First-principles data

[r²SCAN with HSE06's shift] melt-quenched amorphous lanthanum scandium oxynitride (Sc/(La+Sc) = 0.5, N/(N+O) = 0.1) (remark: a learned potential made the glass): computed Tauc gap = 3.63 eV, real part of the refractive index at 633 nm = 2.183